Calculated properties

compound & symmetry & case & theory & remark & result \\
\hline
TaCu3Te4 (111) & No. 42 & - & r2SCAN+rVV10 & may be polar & surface formation energy 0.58 J m-2 \\
SrBaSiO4 & No. 62 & - & r2SCAN+U ΔSCF, scaled to measurement & - & est. first 4f-to-5d transition energy of Ce(III) in absorption 3.53 eV \\
ZnLa2GeO2 & No. 194 & - & r²SCAN & - & Wulff-shape surface energy Σγ_hkl A_hkl/ΣA_hkl 1.01 J m-2; area fraction of the dominant facet family in the Wulff shape 35 %; flatness of the crystal's equilibrium form 1.04; elongation of the equilibrium crystal habit 1; degree of sphericity of the equilibrium crystal habit 0.95; ΔEf (5 nm particle) -2.206 eV/atom \\
Si2As2H7 & No. 2 & - & r²SCAN & - & volume per atom 16.6 Å³ per atom \\
TaTiB3 (170) & No. 63 & - & PBEsol & - & surface formation energy 3.54 J m-2 \\
inverse spinel SnMg2O4 & No. 74 & - & HSE06 & - & net magnetization 0.00 Bohr magnetons per atom \\
CaSb2O4 & No. 11 & - & r²SCAN & - & volume per atom 17.1 Å³ per atom \\
RuNdSi2 & No. 11 & - & r²SCAN & - & E_form -0.90 eV/atom \\
Zr3Hf6N & No. 36 & - & r²SCAN & - & elongation of the equilibrium crystal habit 1.1; flatness of the crystal's equilibrium form 1; Wulff-shape surface energy Σγ_hkl A_hkl/ΣA_hkl 1.99 J m-2; ΔEf (5 nm particle) -0.095 eV/atom; degree of sphericity of the equilibrium crystal habit 0.96 \\
Cs2C14Te3 & No. 1 & - & r²SCAN & - & net magnetization 0.00 Bohr magnetons per atom \\
Zr4GaP2Te4 & No. 10 & - & r²SCAN & - & density 5.93 g/cm³; E_hull (compound itself excluded from the hull) 47 meV/atom; crystal binding energy relative to isolated atoms 4.90 eV/atom; N(EF) 0.35 per eV per atom \\
NiTlO3 (121) & No. 62 & - & r²SCAN & - & work function φ 6.04 eV \\
Zr5In2C3H2 & No. 156 & - & PBEsol & - & net magnetization 0.00 Bohr magnetons per atom \\
Cd15PbGe8Si8P32 & P-4 & - & r2SCANh & - & volume per atom 21.9 Å³ per atom \\
Fe2YSi3 & No. 164 & dilute-limit Ga incorporation & r²SCAN & - & E_sol(Ga) 0.30 eV; solution energy of Ga referenced to its chemical potential at saturation 0.65 eV; V(cell with one Ga solute) − V(pristine cell) 4.5 Å³; excess of the dissolution enthalpy at saturation over its element-referenced value 0.34 eV \\
HgCs2 & No. 164 & - & r2SCAN+rVV10 & - & E_form -0.09 eV/atom \\
BeAg2GeO4 & No. 82 & - & HSE06 & - & volume per atom 11.9 Å³ per atom \\
Mg16Sb8N23Cl (10-1) & No. 1 & - & r²SCAN & may be polar & surface formation energy 1.32 J m-2 \\
Co2Fe3 & No. 166 & - & r²SCAN & - & density 8.29 g/cm³; E_hull (compound itself excluded from the hull) 34 meV/atom; crystal binding energy relative to isolated atoms 4.84 eV/atom; N(EF) 0.42 per eV per atom \\
SrSc34O6N29 & I4/m & - & r²SCAN & - & surface energy of the most stable facet and termination 1.11 J m-2 \\
W2Ti21O48 & No. 16 & - & r2SCAN+U & - & volume per atom 11.7 Å³ per atom \\
Al3MgCu2PS5 & No. 81 & carriers: both & HSE06 with spin-orbit coupling where it matters, at 300 K & - & conduction-band DOS effective mass from HSE06 0.59 m₀; valence-band DOS effective mass md* from HSE06 5.71 m₀ \\
Pd4Ge3As9 & No. 146 & - & r²SCAN & - & bulk elastic modulus 102 GPa \\
NbZrSi & No. 139 & - & derived from r2SCAN, and from the RPA on the lowest face (on RPBE's orbitals, with r2SCAN's relaxation) & - & Rice–Thomson ratio μb/γ (b = atomic spacing, γ = RPA surface energy) 7.9 \\
Rb6OSeF2 (10-14) & No. 148 & - & r²SCAN & on (10−14), next to O and Rb & r2SCAN dissociative adsorption energy of H2 (adjacent fragments) -1.14 eV \\
Ca9As2Se6 & No. 63 & - & r²SCAN & - & density 3.52 g/cm³; E_hull (compound itself excluded from the hull) 42 meV/atom; crystal binding energy relative to isolated atoms 4.34 eV/atom \\
Cu2NiTh (01-18) & No. 166 & spin-paired calculation & r²SCAN & - & work function φ 3.64 eV \\
InPdNiMg (221) & No. 216 & spin-paired calculation & r²SCAN & - & surface formation energy 1.31 J m-2 \\
Ba3Ga3Sn2SbO14 & P321 & (12-31) surface & r²SCAN & - & surface formation energy 1.01 J m-2 \\
NaLiGa4 & Immm & - & r2SCAN+rVV10 & - & volume per atom 18.3 Å³ per atom \\
Au7Ta6C4 (0001) & No. 166 & - & r²SCAN & - & r2SCAN energy change on adsorption of H2O without dissociation -0.23 eV \\
HfSiSe & No. 129 & - & r²SCAN & - & bulk elastic modulus 51 GPa \\